Calculated properties

| Crystal | Space group | Functional | Volume per atom [Å^3/atom] |
|---|---|---|---|
| C34H24Te2 | C2/c, no. 15 | r²SCAN+D3(BJ) | 10 |